According to AK13, CdSiGeO<sub>5</sub> (C2/c) has a calculated band gap of 3.40 eV.

According to DFT (PBEsol), AlBN<sub>2</sub> (R3m) (+2% (0001) biaxial strain) has a lowest optical phonon at the zone centre (negative if imaginary) of 300.0 cm⁻¹.

At the DFT (PBEsol) level, BiSbOSe<sub>2</sub> (Cmc2<sub>1</sub>) shows an energy of formation of -0.57 eV per atom.

At the DFT (r2SCAN) level, BiAlF6 (R-3) (at 4 GPa) shows a volume of 12.4 Å³ per atom.

At the PET-OMat-S (machine-learned potential) level, Ag<sub>2</sub>AuSn<sub>2</sub> (P3m1) shows a lowest optical phonon at the zone centre (negative if imaginary) of 17.33 cm⁻¹.

At the DFT (LDA) level, In2PSb (I-42d) shows a volume of 28.9 Å³ per atom.

According to GAM, RbNaSe (P4/nmm) (remark: without LO-TO splitting) has a top optical phonon of 178 cm⁻¹.

At the HISS level, BaSrZr2O6 (Imm2) (on the lattice of BaSrPb2O6) shows a calculated band gap of 5.72 eV.

At the DFT (r2SCAN) level, Na<sub>2</sub>HgS<sub>2</sub> (I4/mmm) shows a mean electron mass of 0.38 electron masses.

According to LDA (VWN), PbBrI (R-3m) (P = 1 GPa) has a calculated smallest direct gap of 1.871 eV.

According to DFT (LDA), Co2Sn3Ge (Pn-3m) has an energy of formation of -0.15 eV per atom.

At the PET-OMAD-S (machine-learned potential) level, Pd<sub>5</sub>AuIn<sub>2</sub> (I4/mmm) shows a volume of 15.9 Å³ per atom.